| formula | space group | case | theory | result |
|---|---|---|---|---|
| Rb₂TeS₂ | Imm2, #44 | - | r2SCAN+rVV10 | density 3.84 g/cm3; formation energy with respect to competing phases 31 meV atom⁻¹; energy of cohesion 3.03 eV per atom |
| LiPHF5 | P1 | gap: HSE06, wavelength: 157, thickness: 500 | r2SCAN with independent particles and HSE06's gap | polarization anisotropy of the absorption onset 0.38 eV; abs. coeff. (157 nm) 0.00 per μm; IPA optical dielectric constant 1.92; constringence 117.1 |
| Hf2TaN4 | Cmmm | - | GGA-PBE | density 11.02 g/cm3; formation energy with respect to competing phases 54 meV atom⁻¹; energy of cohesion 7.38 eV per atom; N(E_F) 0.19 per eV per atom |
| CsBiMo₂O₈ | Pccm, #49 | - | G0W0@r2SCAN (with r2SCAN's spin-orbit coupling added) | smallest direct bandgap in single-shot GW (G₀W₀) with spin–orbit effects 4.10 eV; calculated offset of the smallest direct gap above the band gap in G0W0 with SOC 0.04 eV |
| h-BN | P6₃/mmc, #194 | - | derived from HSE06 and from the Bethe-Salpeter equation (on r2SCAN's bands) | spectral position E_X of the lowest singlet exciton based on the HSE06 minimum direct gap and the exciton binding energy 5.01 eV |
| RbWB₃O₈ | P1, #1 | - | HSE | calculated band gap E_g 4.19 eV |
| Hf₆AlPb₂ | P6̄2m, #189 | - | r2SCAN+rVV10 | magnetic moment 0.00 μ_B/atom |
| Rb2SrCd2O4 | C2/m | - | r²SCAN | lattice thermal conductivity along the most conductive direction at 300 K (BTE, r2SCAN) 3.09 W/(m K); phonon MFP at 50% of cumulative κ_L at 300 K from the Boltzmann transport equation with r2SCAN 21.9 nm; lattice contribution to the thermal conductivity at 300 K (directional average, single isotope per element, r2SCAN + BTE) 2.68 W/(m K); proportion of heat-carrying phonon scattering due to four-phonon interactions in an r2SCAN BTE calculation at 300 K 10 % |
| Ir4GaGe3 | Pm | - | PBEsol with the coupling to phonons | Sommerfeld coefficient 16.20 mJ/(mol K²) |
| LiAlF₄ | Cmmm, #65 | - | r2SCAN+rVV10 | V/N 9.5 Å3/atom |
| zinc-blende ZnTe | - | - | r2SCAN+rVV10 | pressure coefficient of the mean refractive index -3.71 10⁻³ per GPa; highest photoelastic stress coefficient 32.36 per TPa; max. AOFM for longitudinal acoustic waves 11.9 10⁻¹⁵ s³/kg; maximum Brillouin figure of merit n⁷p²/(ρv) 35.7 10⁻⁹ m² s/kg |
| KYI3 | P6322 | - | r2SCAN+rVV10 | spectral width of the transparent region above the lowest plasmon frequency 3.16 eV; width of the hyperbolic energy window 1.16 eV; chroma in the L*a*b* color space 2; color coordinate L* 34; a* (CIE 1976 L*a*b*) 1; CIE 1976 colour parameter b* -2 |
| NaAcS2 | P3m1 | - | r2SCAN, of the electrons alone, at long wavelengths | refr. index 2.094; optical birefringence 0.204 |
| Na₆SnSb | P6̄m2, #187 | - | r²SCAN | V/N 30.1 Å3/atom |
| Cs₂AgBr₄ | I4/mmm, #139 | - | r2SCAN, from the optical spectrum | plasma frequency of the Drude term 1.63 eV |
| sodalite-type Cd₄Al₆O₁₂Te | - | - | r²SCAN | E_f -2.55 eV per atom |
| BaIr2P2 | I4/mmm | - | r2SCAN+rVV10, from the optical spectrum | plasma frequency of the Drude term 4.34 eV |
| AlB2-type BaGa₂ | - | - | GGA-PBEsol | ρ(300 K) for 8 nm × 8 nm wire 118.9 μΩ cm |
| marcasite-type RuP₂ | - | - | Boltzmann equation in r2SCAN | direction-averaged lattice contribution to the thermal conductivity at 300 K from Boltzmann transport theory at the r2SCAN level 40.25 W/(m K) |
| Al₂Te₃ | Cc, #9 | - | r²SCAN | magnetic moment 0.00 μ_B/atom |
| K₂OSeCl₄ | P4mm, #99 | - | r²SCAN | V/N 27.5 Å3/atom |
| Cd₂SnSiP₄ | I4̄, #82 | - | HSE | calculated minimum direct band gap 2.03 eV |
| LuCu₂Se₂I | R3m, #160 | - | HSE | V/N 24.4 Å3/atom |
| Li₂CdGe₃ | I4̄2d, #122 | - | r²SCAN | E_f -0.20 eV per atom |